Calculated properties

At the r²SCAN+rVV10 level, the etch step *OH + *OH → *O + H2O(g) (H2O forming from OH and a neighbouring OH; once the site has reacted with 2 HF) on pristine bixbyite In2O3(111) (supercell cross-section 1.78 nm²) (remark: the initial surface may have a lower form) shows a ΔZPE‡ of -0.08 eV and a zero point correction to the reaction energy (separated products) of -0.09 eV. At the r2SCAN meta-GGA level, Ga-site Be in the core of the 90° Ga-core Shockley partial in GaSb [F-43m] (Burgers vector 1/6⟨112⟩, line along ⟨110⟩, glide plane (111), core structure: glide set, with the double-period reconstruction, one defect per 17.3 Å of line) (remark: not checked against measurements; includes the potential of a charged line, which depends on the cell) shows a core-site defect level (+1/-1) above bulk E_v of 0.13 eV. At the rev-vdW-DF2 level, the surface reaction HfF4(a) → HfF3(a) + F(a) on the Si termination of HfSi(210) (unit cell axes b < c < a) (remark: this method missed its lab check) shows an E_a from the adsorbed reactant of 0.82 eV and a saddle-point energy with respect to the gaseous reactant of -1.45 eV. According to CCSD(T)//ωB97X-D3(BJ), the gas-phase dissociative ionization e⁻ + GaBr3(NHMe2) → GaBr2(NHMe2)⁺ + Br + 2 e⁻ (remark: not checked against measurements) has a reaction threshold energy from thermochemistry at 0 K of 10.15 eV. According to ωB97M-V/SMD//B3LYP-D4, the first transition state in the aqueous cleavage of the Si-O bond of Si(CH2Cl)(CH3)2-OSiH3 (a cluster model of a silylated oxide or low-k film) by HF2⁻ (3 further explicit waters, etchant at 1 mol/L, associative path; at this point: Si-F forms and 2 H transfers) has a Wiberg bond order (WBO) of the silicon–oxygen bond to the leaving group of 0.59, a charge of the central Si in Knizia's intrinsic atomic orbital scheme of 1.54 e, a q_IAO(leaving O) of -1.01 e and a bond order (Wiberg) of the nascent Si–F bond of 0.17. According to HISS, an Al-vacancy complex (Al_C–V_C) in diamond (C) (net magnetization 1 μB (q = -2), 0 μB (q = -3)) (remark: an unsure charge correction; such values missed their lab check) has a vertical emission energy for recombination of a conduction band electron with the defect in charge state -2 of 1.85 eV, a vertical electron photoionization energy of the defect in charge state -3 of 2.20 eV, an E_em^vert (h⁺ capture, initial q = -3) of 3.82 eV and a Franck-Condon photoionization energy for hole release from charge -2 of 4.17 eV. According to r²SCAN on r²SCAN+rVV10 geometries, an O atom (in C11H20O2; bonded to C, and to Si of the surface; accepting an H bond from O) of reacted 2,2,6,6-tetramethyl-3,5-heptanedione (enol) (inserted into a surface Si-N bond) on non-crystalline Si3N4 functionalized with NH2 at 4.3 groups/nm² and NH at 4.3 groups/nm² (θ = 0.43 nm⁻²) (remark: one small patch, and a learned potential made the glass; the surface is metastable, as it has a lower form; other products may be lower) has a Bader charge on O in the ground state of -1.39 e, an O Bader charge (core-hole state, incl. hole charge) of -0.82 e and a Bader electrons gained by the adsorbate upon core-hole creation (overestimates the charge transfer) of 0.28. At the HSE06+D3(BJ) level, a Mo vacancy near the interface of a-HfO2 on single-layer MoS2 (3.0 Å from interface 1 on the monolayer MoS2 side, 6-fold S-coordinated site) (remark: one site in one model; the carrier is trapped on other atoms nearby; this method missed its lab check) shows a one third of the trace of the 95Mo hyperfine tensor A, atom with the most spin, charge state +3 of 33.0 MHz. At the rev-vdW-DF2//r²SCAN+rVV10 level, the reaction TiCl4 → TiCl3* + Cl* (dissociative adsorption) on uncovered Re(0001) surface (periodic surface cell, 1.05 nm²) (remark: r2SCAN+rVV10 missed its lab check on barriers; a higher saddle may lie on the way; other bonds change too; the saddle covers only a later part of the step) shows an activation energy with respect to the adsorbed reactant of 0.37 eV and an energy of the transition state above the separated reactants of -2.30 eV. At the r2SCAN meta-GGA level, a Zn atom (bonded to 4 O; 3.78 Å from the defect) (the lower in shift of 2 such) at an O vacancy (charge +2; the missing O was bonded to 1 Ga and 2 Zn; nearest metals Zn at 2.0 Å, Zn at 2.7 Å, Ga at 2.7 Å, Zn at 2.8 Å and Zn at 3.0 Å) in amorphous gallium-zinc oxide (1:5 Ga:Zn) (remark: not checked against measurements; a learned potential made the glass; includes a lasting rearrangement of the glass; without the cell's charged background, about 0.2 eV higher per unit of positive charge; with the core hole its sign may differ) shows a Zn 1s BE shift (initial state only) vs. mean Zn BE of the defect-free film of -0.03 eV and an initial-state contribution to the Zn 1s binding energy shift, referenced to the same atom with no defect present of 0.09 eV. According to HSE06 hybrid DFT, Al-site Cr in AlN (charge +1, spin 1, about C3v symmetry, nucleus: Al with 4 N at 1.88 to 1.93 Å, 3.11 Å from the atom with the most spin, mean of 3 alike) has a quadrupole coupling constant C_Q(²⁷Al) of 3.63 MHz, a quadrupole asymmetry parameter of 0.60, an atomic spin population (Voronoi partitioning) of 0.005 electrons, a s-orbital spin population in the atom's PAW sphere of 0.001 electrons, a N_p↑ − N_p↓ in the atom's PAW sphere of 0.002 electrons and a d-orbital spin population in the atom's PAW sphere of 0.001 electrons. According to r²SCAN ΔSCF, an In atom (neighbours O at 2.06, 2.11, 2.24, 2.26 and 2.44 Å; H at 1.86 Å; nearest metal Zn at 3.13 Å; 1.86 Å from the defect) at an O vacancy holding two H (charge +2; as one H on metal and a hydroxyl; the missing O was bonded to 2 In and 2 Zn; nearest metals In at 1.9 Å, Zn at 2.1 Å, Zn at 2.2 Å, In at 2.6 Å and Zn at 3.7 Å) in amorphous In-Ga-Zn oxide (In:Ga:Zn = 5:1:3) (remark: not checked against measurements; a learned potential made the glass; without the cell's charged background, about 0.2 eV higher per unit of positive charge) has an In 3d XPS binding energy shift vs. the mean over In atoms in the defect-free film of 0.17 eV. At the HSE06 on r²SCAN geometries level, an O atom (bonded to 2 In and 1 Ga; 2.74 Å from the defect) at an O vacancy (charge +2; the missing O was bonded to 2 In and 2 Ga; nearest metals Ga at 2.2 Å, In at 2.4 Å, In at 2.5 Å, Ga at 3.0 Å and Ga at 3.3 Å) in amorphous In-Ga-Zn oxide (In:Ga:Zn = 2:3:1) (remark: such values missed their lab check; a learned potential made the glass) shows a ¹⁷O quadrupole coupling C_Q (eQV_zz/h) of 5.05 MHz. At the r2SCAN meta-GGA level, a regular Si-Si bond near the SiO2/Si(001) interface (model 2) (1.9 Å into the Si from interface 1, total charge 0, reaction: Si-Si + NH3 → Si-NH2 + H-Si) (remark: one path at one site in one model; an end point may not be fully relaxed; more than one step, with one saddle converged; not checked against measurements) shows an activation energy of the reverse reaction of 1.96 eV. At the PBEsol on r²SCAN geometries level, Mo-site Cr in MoN [Pnma] (element-rich limits at μ_i = μ_i(pure element) or where a vacancy formation energy reaches zero, other compounds neglected) (remark: not checked against measurements; the perfect host can distort, which makes this less sure) shows a solution energy of Cr under Mo-rich conditions, relative to bulk Cr of 0.15 eV and a solution energy of Cr under N-rich conditions, relative to bulk Cr of -0.92 eV. At the HSE06 ΔSCF on r²SCAN+rVV10 geometries level, a surface O atom (bonded to 2 Hf, and to Si of the adsorbate; 0.1 Å above the adsorbate-free surface's top heavy atom) beside intact adsorbed Si2Cl6 on bare monoclinic HfO2(-111) (coverage 0.76 per nm²) (remark: its lab check passed, but had no case like this; at best metastable, as a reacted form is lower) shows a binding energy E_b of the oxygen 1s level with respect to the vacuum level of the surface without adsorbates (calibrated to one measured line) of 536.25 eV and an O 1s binding energy shift relative to the substrate peak of 0.77 eV. At the r2SCAN meta-GGA level, a Ga atom (bonded to 5 O; to 4 O without the defect; 3.98 Å from the defect) at an O vacancy (charge 0; the missing O was bonded to 3 Ga; nearest metals Ga at 1.4 Å, Ga at 1.6 Å, Ga at 2.3 Å, In at 3.2 Å and In at 3.7 Å) in amorphous indium-gallium oxide (1:2 In:Ga) (remark: such values missed their lab check; a learned potential made the glass; includes a lasting rearrangement of the glass; the sign means little, as η is near 1) shows a ⁷¹Ga quadrupole coupling C_Q (eQV_zz/h) of 19.0 MHz and a η (EFG) of 0.91. At the rev-vdW-DF2 level, the IrCl(CO)3 adsorbate on the IrAl(110) slab with mixed Al–Ir termination and a pre-existing adlayer of 3.9 C2H5 units per nm² (cell cross-section 1.02 nm^2) (remark: this method missed its lab check on clean surfaces; an adsorbed state may be short-lived; it may split as it lands) shows an adsorption energy penalty vs. the clean surface (positive = weaker binding) of 0.14 eV. At the r2SCAN meta-GGA level, a Ga atom (with a share of the trapped electrons; neighbours O at 1.90, 1.98 and 2.07 Å; nearest metal Zn at 2.58 Å; 1.57 Å from the defect) at an O vacancy holding one H (charge -1; as H on metal; the missing O was bonded to 1 In, 1 Ga and 1 Zn; nearest metals Ga at 1.6 Å, Zn at 1.7 Å, In at 2.5 Å, Zn at 3.2 Å and Ga at 3.2 Å) in a-InGaZnO (In:Ga:Zn = 1:2:1) (remark: a learned potential made the glass; metals trap two of the electrons, and in HSE06 such forms are almost never as stable as charge +1) shows a gain ΔN_s in sphere-integrated s-state occupation, referenced to the same atom in the defect-free system of 0.16. At the r²SCAN with a full core hole level, an O atom (neighbours In at 2.08 Å (which has 4 O), In at 2.26 Å (4 O), In at 2.26 Å (6 O); 2.29 Å from the defect) at an O vacancy (charge 0; the missing O was bonded to 4 In; nearest metals In at 1.8 Å, In at 1.9 Å, In at 2.3 Å, In at 2.8 Å and Zn at 3.8 Å) in amorphous In-Ga-Zn oxide (In:Ga:Zn = 3:1:1) (1 eV broadening, energy scale calibrated to ZnO's measured peak) (remark: such values missed their lab check; a learned potential made the glass; the structure isn't a minimum in HSE06; includes a lasting rearrangement of the glass) shows a rising-edge energy at 0.25 Mb in the O K-edge absorption spectrum of 529.81 eV, a centre of gravity of the oxygen K-edge X-ray absorption spectrum over 528–548 eV of 537.99 eV, a X-ray absorption peak energy E_p (O K edge, 1st of 4 peaks) of 530.5 eV, an O K-edge photoabsorption peak location (no. 2 of 4) of 532.6 eV, an oxygen K-edge NEXAFS peak position (3rd peak out of 4) of 534.5 eV and an energy position of peak 4 of 4 in the O K-edge X-ray absorption near-edge structure of 538.9 eV. At the RPBE on rescaled rev-vdW-DF2 geometries level, a single Sc-for-Ni substitution 1.7 Å under the mixed Ni–Si termination of NiSi(111) (axis convention b < a < c, Sc relaxes away from the substitutional site) (remark: the same calculation in rev-vdW-DF2 missed its lab check on pure metals; a host atom moved far off its site; metastable, as a structure with a displaced host atom lies lower; reference state: metastable, as a structure with a displaced host atom lies lower) shows an energy of the impurity at this site relative to the same kind of site 4.0 Å deep (negative means more stable here) of -1.30 eV. At the r²SCAN-D4/SMD//B3LYP-D4 with no outer waters level, the aqueous conversion of [TaO(OH)3(H2O)2] and C7H6O3 into [Ta(C7H4O3)(OH)3(H2O)] with elimination of 2 H2O (ligand, in any protonation state: salicylate) (remark: not checked against measurements, and ωB97M-V/SMD's mean absolute error on binding constants is 9.3 log units) shows a log K_eq at 25 °C of 7.7. At the ωB97X-D3(BJ) level, the gas-phase oxidative addition WCp2 + HBr → WHCp2Br shows a singlet TS entropy relative to isolated reactants (T = 298 K, p = 1 bar) of -154.2 J/(mol K) and a zero-point vibrational energy contribution to the enthalpy of activation from separated reactants along the singlet path of 7.8 kJ mol⁻¹. According to harmonic transition-state theory on optB88-vdW//rev-vdW-DF2, the dissociation of adsorbed HI into adsorbed H and I on Rh(111) with 11.9 preadsorbed F atoms per nm² (cell cross-section 1.01 nm^2) (remark: the same calculation in rev-vdW-DF2 missed its lab check on clean surfaces' barriers; any barrier to entering the layer is left out; no saddle, as the path falls straight to the products) has a common logarithm of the reaction probability per surface collision from the gas phase at 300 °C, layer blocking not included of -0.1.